We ran PBEsol on K$_{3}$O$_{4}$F (space group I4/mmm, tetragonal) and found that its C$_{33}$ is 52.82 GPa, its C$_{44}$ is 6.11 GPa, its Voigt-Reuss-Hill Poisson ratio ν$_{VRH}$ is 0.310, its longitudinal wave velocity of the polycrystalline aggregate is 4.215 km/s, its transverse sound velocity v$_{t}$ of the polycrystalline aggregate is 2.214 km/s and its Debye temperature Θ$_{D}$ from the average sound velocity is 286.4 K.